At the PET-OMAD-S (machine-learned potential) level, neutral V_Al (site 3 of 3) in tetragonal La₂AgCu₃Al₄ (#115) (30-atom supercell, referenced to the pure elements) shows an E_form of 1.3 eV.
At the r2SCAN meta-GGA level, a sheet of Ge2Te3 shows an a-axis length of 6.964 Å and a height difference Δz between the highest and lowest atoms of 3.773 Å.
According to r2SCAN+SOC, tetragonal Hf₂Zr₃N₅ (#139) (remark: doubtful: it includes the strain energy of another functional's geometry) has a heat of formation of -1.9 eV per atom.
According to HSE06 hybrid DFT, monoclinic Zr₅Ta₃C₄ (#8) has a bulk modulus of 166 GPa.
At the vdW-DF2 level, tetragonal Ag₃CuIn₄Te₈ (#81) shows a calculated occupied-unoccupied gap of 0.039 eV.
At the HSE06 hybrid DFT level, a neutral N vacancy in Ta4Ga2N (Pbam) (28-atom cell) shows a DOS near EF (about ±0.4 eV) of 0.362 states/eV per atom.
At the r2SCAN meta-GGA level, the (101) surface of Ta4NbIr5 (P4/mmm) (11.3 Å film) shows a DOS near EF (about ±0.2 eV) of 0.702 states/eV per atom.
According to rev-vdW-DF2, a cubic Zr₂MoRh(110) slab (#225) (9.2 Å thin film) has an E_vac − EF of 4.4 eV.